{"compound": "(2×1) oxygen-covered Mo(110) surface (½ ML in threefold sites)", "system": "reaction [C6H6N]* + Hf(NMe2)4 → NMe2* + [C6H6N]Hf(NMe2)3 (Hf(NMe2)4 = tetrakis(dimethylamido)hafnium) at a full inhibitor layer of aniline (bound by aniline → C6H6N* + ½ H2; 3.9 per nm²), surface cell area 1.82 nm²", "method": "rev-vdW-DF2//r²SCAN+rVV10", "remark": "not checked against measurements; from a constrained structure, not a true saddle", "apparent barrier (transition state vs. separated reactants) [eV]": 3.13, "energy barrier with respect to the adsorbed state [eV]": 3.80}
{"compound": "clean copper (111) surface", "system": "reaction Ru(tmm)(CO)3 → Ru(tmm)(CO)2* + CO* (Ru(tmm)(CO)3 = tricarbonyl(trimethylenemethane)ruthenium) at a full inhibitor layer of butyl(dimethylamino)dimethylsilane (bound by SiMe2(nBu)(NMe2) → SiC8H20N* + ½ H2; 1.3 per nm²), less one molecule per cell,, surface cell area 1.48 nm²", "method": "r²SCAN+rVV10", "transition-state Ru–C distance (reacting atoms) [Å]": 2.68, "transition-state C–Cu distance (reacting atoms) [Å]": 1.87}
{"compound": "clean TiN(100) surface", "system": "(cyclopentadienyl)indium adsorbed on a full inhibitor layer of butanethiol (bound by BuSH → C4H9S* + ½ H2; 5.6 per nm²), supercell area 1.78 nm², p_gas = 10 Pa", "method": "transition-state theory on r²SCAN+rVV10", "remark": "not checked against measurements; the reference layer relaxed to a lower form; with estimated vibrations", "log10(equilibrium coverage) of the molecularly adsorbed species at 250 °C, as a fraction of sites and with reactions neglected": -10.4}
{"compound": "a-SiO2 (4.1 OH/nm²)", "system": "reaction O-H* + Mo(MeCp)(CO)2(NO) → O-Mo(CO)2(NO)* + MeCpH (Mo(MeCp)(CO)2(NO) = dicarbonyl(methylcyclopentadienyl)(nitrosyl)molybdenum) at a full inhibitor layer of (dimethylamino)trimethylsilane (bound by SiMe3(NMe2) + H* → SiC3H9* + C2H7N; 2.8 per nm²), supercell area 1.45 nm², p_gas = 10 Pa", "method": "transition-state theory on HSE06-D3(BJ)//r²SCAN+rVV10", "remark": "not checked against measurements; a higher saddle may lie on the way; a structure isn't fully relaxed; from a constrained structure, not a true saddle; one patch of a glass that a learned potential made; the slab has a lower form; with estimated vibrations", "log10 of the net rate per site in s⁻¹ at 150 °C, for this reaction in the absence of competing ones": -39.5, "log10 of the net rate per site in s⁻¹ at 250 °C, for this reaction in the absence of competing ones": -32.2, "log10 of the net rate per site in s⁻¹ at 350 °C, for this reaction in the absence of competing ones": -27.2}
{"compound": "amorphous HfO2 with 6.7 OH per nm²", "system": "reaction O-H* + MoOCl4 → O-MoOCl3* + HCl, 1.19 nm² cell", "method": "r²SCAN+rVV10", "remark": "one patch of a glass that a learned potential made", "d_Mo-O (new bond, product state) [Å]": 1.79}
{"compound": "clean ruthenium (0001) surface", "system": "reaction Ru(tmm)(CO)3 → C7H5O3Ru* + H* (by C-H scission; Ru(tmm)(CO)3 = tricarbonyl(trimethylenemethane)ruthenium) at a full inhibitor layer of butylphosphonic acid (bound by BuPO3H2 → PC4H10O3* + ½ H2; 5.7 per nm²), less one molecule per cell,, surface cell area 1.57 nm²", "method": "optB88-vdW//r²SCAN+rVV10", "remark": "not checked against measurements; the reference layer relaxed to a lower form; the top may be a constrained point on the way into the layer", "energy barrier with respect to the adsorbed state [eV]": 2.31}
{"compound": "amorphous Al2O3 with 7.2 F per nm²", "system": "(1-ethyl-1,4-cyclohexadiene)(ethylbenzene)ruthenium adsorbed, 1.11 nm² cell", "method": "HSE06-D3(BJ)//r²SCAN+rVV10", "remark": "not checked against measurements; one patch of a glass that a learned potential made; the slab has a lower form", "E_ads of the molecule (negative = bound) [eV]": -1.57}
{"compound": "clean rhodium (111) surface", "system": "HfCl4 adsorbed on a full inhibitor layer of (dimethylamino)trimethylsilane (bound by SiMe3(NMe2) → SiC5H14N* + ½ H2; 2.0 per nm²), surface cell area 0.99 nm²", "method": "transition-state theory on r²SCAN+rVV10", "remark": "not checked against measurements; it binds more strongly between the inhibitors; r2SCAN+rVV10's magnetism here may be an artefact; with estimated vibrations", "activation energy of non-dissociative desorption at 250 °C (Arrhenius) [eV]": 0.61, "log10 of the pre-exponential for desorption of the adsorbed molecule without reaction, in s⁻¹, at 250 °C": 16.5, "log10 of the molecular desorption rate constant in s⁻¹ at 150 °C": 9.2, "log10 of the molecular desorption rate constant in s⁻¹ at 250 °C": 10.6, "log10 of the molecular desorption rate constant in s⁻¹ at 350 °C": 11.5}
{"compound": "disordered RuO2 layer on Ru(0001), with 3.8 OH per nm² (a model of ruthenium's native oxide)", "system": "reaction RuCpEt(CO)2 → RuC7H5O2* + C2H5* (RuCpEt(CO)2 = dicarbonyl(cyclopentadienyl)(ethyl)ruthenium), surface cell area 1.57 nm²", "method": "r²SCAN+rVV10", "remark": "not checked against measurements; one patch of a glass that a learned potential made", "ΔE_rxn (separated reactants → adsorbed products, surface annealed) [eV]": -1.88}
{"compound": "clean tungsten (110) surface", "system": "reaction Hf(NMe2)4 → C8H23HfN4* + H* (by C-H scission; Hf(NMe2)4 = tetrakis(dimethylamido)hafnium) at a full inhibitor layer of phenylphosphonic acid (bound by PhPO3H2 → PC6H6O3* + ½ H2; 2.0 per nm²), less one molecule per cell,, supercell area 1.48 nm², p_gas = 10 Pa", "method": "transition-state theory on rev-vdW-DF2//r²SCAN+rVV10", "remark": "not checked against measurements; with estimated vibrations", "Arrhenius activation energy for reaction from the adsorbed state (250 °C) [eV]": 0.28, "base-10 logarithm of the unimolecular rate constant from the adsorbed state in s⁻¹ at 250 °C": 10.4, "base-10 logarithm of the reverse rate coefficient in s⁻¹ at 250 °C": 7.0, "log10 of the fraction of impinging molecules that react at 250 °C": 0.0}
{"compound": "Si(100)-2×1 fully covered by H–Si–Si–OH dimers with the same orientation along the row", "system": "reaction O-[C3H9Si]* + Hf(NMe2)4 → O-Hf(NMe2)3* + [C3H9Si]NMe2 (Hf(NMe2)4 = tetrakis(dimethylamido)hafnium) at a full inhibitor layer of (dimethylamino)trimethylsilane (bound by SiMe3(NMe2) + H* → SiC3H9* + C2H7N; 3.4 per nm²), surface cell area 1.18 nm²", "method": "optB88-vdW//r²SCAN+rVV10", "remark": "not checked against measurements; from a constrained structure, not a true saddle", "apparent barrier (transition state vs. separated reactants) [eV]": 3.65, "energy barrier with respect to the adsorbed state [eV]": 4.45}